DFT results

RhFeZnO4 (Imma)
functional: r2SCAN+U
EFG V_zz (Zn): -1.19 ×10²¹ V/m²
zinc electric field gradient (EFG) asymmetry parameter: 0.45
Zn quadrupolar coupling constant C_Q (absolute value): 3.50 MHz
Zn NQR frequency ν_NQR (highest line): 1.01 MHz
EFG V_zz (Fe): 0.91 ×10²¹ V/m²
iron electric field gradient (EFG) asymmetry parameter: 0.73

Sn2AgTeSe2 (Cmc21)
functional: r2SCAN+rVV10
EFG V_zz (Ag): 8.15 ×10²¹ V/m²
silver electric field gradient (EFG) asymmetry parameter: 0.02
EFG V_zz (Sn): -5.45 ×10²¹ V/m²
tin electric field gradient (EFG) asymmetry parameter: 0.43
EFG V_zz (Te): -21.4 ×10²¹ V/m²
tellurium electric field gradient (EFG) asymmetry parameter: 0.98

NiP2F12 (P-1)
functional: r2SCAN+U+rVV10
EFG V_zz (Ni): -0.47 ×10²¹ V/m²
nickel electric field gradient (EFG) asymmetry parameter: 0.96
Ni quadrupolar coupling constant C_Q (absolute value): 1.82 MHz
Ni NQR frequency ν_NQR (highest line): 1.04 MHz
EFG V_zz (P): 1.39 ×10²¹ V/m²
phosphorus electric field gradient (EFG) asymmetry parameter: 0.16

MgTi2P3O12 (R-3c)
functional: r2SCAN+U
EFG V_zz (Mg): -0.96 ×10²¹ V/m²
magnesium electric field gradient (EFG) asymmetry parameter: 0.00
Mg quadrupolar coupling constant C_Q (absolute value): 4.60 MHz
Mg NQR frequency ν_NQR (highest line): 1.38 MHz
EFG V_zz (Ti): -4.37 ×10²¹ V/m²
titanium electric field gradient (EFG) asymmetry parameter: 0.00

Ru5Hf2B2Sb (P4/mbm)
functional: r²SCAN
EFG V_zz (Hf): 9.92 ×10²¹ V/m²
hafnium electric field gradient (EFG) asymmetry parameter: 0.56
Hf quadrupolar coupling constant C_Q (absolute value): 809 MHz
Hf NQR frequency ν_NQR (highest line): 168 MHz
EFG V_zz (B): 0.15 ×10²¹ V/m²
boron electric field gradient (EFG) asymmetry parameter: 0.94

Ni3Sb (Pmmn)
functional: r²SCAN
EFG V_zz (Sb): -1.23 ×10²¹ V/m²
antimony electric field gradient (EFG) asymmetry parameter: 0.81
Sb quadrupolar coupling constant C_Q (absolute value): 16.1 MHz
Sb NQR frequency ν_NQR (highest line): 4.40 MHz

TaCu2Zn (P4mm)
functional: r²SCAN
EFG V_zz (Ta): 16.4 ×10²¹ V/m²
tantalum electric field gradient (EFG) asymmetry parameter: 0.00
Ta quadrupolar coupling constant C_Q (absolute value): 1259 MHz
Ta NQR frequency ν_NQR (highest line): 270 MHz
EFG V_zz (Zn): -1.77 ×10²¹ V/m²
zinc electric field gradient (EFG) asymmetry parameter: 0.00

Cs3Er2Br9 (R-3c)
functional: r2SCAN+rVV10
EFG V_zz (Cs): -1.45 ×10²¹ V/m²
cesium electric field gradient (EFG) asymmetry parameter: 0.47
Cs quadrupolar coupling constant C_Q (absolute value): 0.121 MHz
Cs NQR frequency ν_NQR (highest line): 0.025 MHz

PuCs2O2F4 (C2/m)
functional: r2SCAN+U
EFG V_zz (Cs): -3.04 ×10²¹ V/m²
cesium electric field gradient (EFG) asymmetry parameter: 0.76
Cs quadrupolar coupling constant C_Q (absolute value): 0.252 MHz
Cs NQR frequency ν_NQR (highest line): 0.051 MHz
EFG V_zz (O): 4.09 ×10²¹ V/m²
oxygen electric field gradient (EFG) asymmetry parameter: 0.06

NbFeSr2O6 (P4/mmm)
functional: r2SCAN+U
EFG V_zz (Nb): 7.22 ×10²¹ V/m²
niobium electric field gradient (EFG) asymmetry parameter: 0.01
Nb quadrupolar coupling constant C_Q (absolute value): 55.8 MHz
Nb NQR frequency ν_NQR (highest line): 9.30 MHz

ScTiIn (Cmcm)
functional: r²SCAN
EFG V_zz (Sc): 1.11 ×10²¹ V/m²
scandium electric field gradient (EFG) asymmetry parameter: 0.51
Sc quadrupolar coupling constant C_Q (absolute value): 5.93 MHz
Sc NQR frequency ν_NQR (highest line): 1.24 MHz
EFG V_zz (Ti): -1.97 ×10²¹ V/m²
titanium electric field gradient (EFG) asymmetry parameter: 0.73

InMnRh2 (P4/mmm)
functional: r²SCAN
EFG V_zz (In): -2.67 ×10²¹ V/m²
indium electric field gradient (EFG) asymmetry parameter: 0.00
In quadrupolar coupling constant C_Q (absolute value): 49.9 MHz
In NQR frequency ν_NQR (highest line): 8.32 MHz

LaCoIn2 (Cmcm)
functional: r²SCAN
EFG V_zz (La): 14.4 ×10²¹ V/m²
lanthanum electric field gradient (EFG) asymmetry parameter: 0.52
La quadrupolar coupling constant C_Q (absolute value): 71.6 MHz
La NQR frequency ν_NQR (highest line): 14.9 MHz
EFG V_zz (Co): 10.6 ×10²¹ V/m²
cobalt electric field gradient (EFG) asymmetry parameter: 0.24

SnPbY (Cmcm)
functional: r²SCAN
EFG V_zz (Y): 0.82 ×10²¹ V/m²
yttrium electric field gradient (EFG) asymmetry parameter: 0.85
EFG V_zz (Pb): -31.1 ×10²¹ V/m²
lead electric field gradient (EFG) asymmetry parameter: 0.03
EFG V_zz (Sn): 17.8 ×10²¹ V/m²
tin electric field gradient (EFG) asymmetry parameter: 0.87

In4CrBr7 (C2/m)
functional: r2SCAN+U+rVV10
EFG V_zz (Cr): -2.95 ×10²¹ V/m²
chromium electric field gradient (EFG) asymmetry parameter: 0.28
Cr quadrupolar coupling constant C_Q (absolute value): 10.7 MHz
Cr NQR frequency ν_NQR (highest line): 5.41 MHz

AlGaPt2La (I-4m2)
functional: r²SCAN
EFG V_zz (La): 11.8 ×10²¹ V/m²
lanthanum electric field gradient (EFG) asymmetry parameter: 0.00
La quadrupolar coupling constant C_Q (absolute value): 58.9 MHz
La NQR frequency ν_NQR (highest line): 12.6 MHz
EFG V_zz (Ga): -1.39 ×10²¹ V/m²
gallium electric field gradient (EFG) asymmetry parameter: 0.00

TiAl3-type Ga3Nb
functional: r²SCAN
EFG V_zz (Nb): -6.41 ×10²¹ V/m²
niobium electric field gradient (EFG) asymmetry parameter: 0.00
Nb quadrupolar coupling constant C_Q (absolute value): 49.6 MHz
Nb NQR frequency ν_NQR (highest line): 8.27 MHz

AlCuHf2 (Amm2)
functional: r²SCAN
EFG V_zz (Cu): 5.55 ×10²¹ V/m²
copper electric field gradient (EFG) asymmetry parameter: 0.09
Cu quadrupolar coupling constant C_Q (absolute value): 29.5 MHz
Cu NQR frequency ν_NQR (highest line): 14.8 MHz
EFG V_zz (Al): 2.86 ×10²¹ V/m²
aluminum electric field gradient (EFG) asymmetry parameter: 0.07

NbFe4Pt (F-43m)
functional: r²SCAN
EFG V_zz (Nb): 0.00 ×10²¹ V/m²
EFG V_zz (Fe): -5.63 ×10²¹ V/m²
iron electric field gradient (EFG) asymmetry parameter: 0.00
EFG V_zz (Pt): 0.00 ×10²¹ V/m²

Cd4Be3Si3O12S (P-43n)
functional: r²SCAN
EFG V_zz (S): 0.00 ×10²¹ V/m²

VZrAgO5 (C2/c)
functional: r²SCAN
EFG V_zz (Ag): -10.8 ×10²¹ V/m²
silver electric field gradient (EFG) asymmetry parameter: 0.72
EFG V_zz (Zr): -15.0 ×10²¹ V/m²
zirconium electric field gradient (EFG) asymmetry parameter: 0.22
Zr quadrupolar coupling constant C_Q (absolute value): 64.0 MHz
Zr NQR frequency ν_NQR (highest line): 19.0 MHz

BaAg5Cd (I-4m2)
functional: r²SCAN
EFG V_zz (Ba): -3.35 ×10²¹ V/m²
barium electric field gradient (EFG) asymmetry parameter: 0.00
Ba quadrupolar coupling constant C_Q (absolute value): 19.1 MHz
Ba NQR frequency ν_NQR (highest line): 9.55 MHz
EFG V_zz (Cd): -3.42 ×10²¹ V/m²
cadmium electric field gradient (EFG) asymmetry parameter: 0.00

Mg30CoNbO32 (P4/mmm)
functional: r2SCAN+U
EFG V_zz (Co): -0.92 ×10²¹ V/m²
cobalt electric field gradient (EFG) asymmetry parameter: 0.00
Co quadrupolar coupling constant C_Q (absolute value): 9.31 MHz
Co NQR frequency ν_NQR (highest line): 1.99 MHz
EFG V_zz (Nb): -8.95 ×10²¹ V/m²
niobium electric field gradient (EFG) asymmetry parameter: 0.00

Zn3CaFr2F12 (R-3m)
functional: r²SCAN
EFG V_zz (Zn): -0.93 ×10²¹ V/m²
zinc electric field gradient (EFG) asymmetry parameter: 0.07
Zn quadrupolar coupling constant C_Q (absolute value): 2.74 MHz
Zn NQR frequency ν_NQR (highest line): 0.821 MHz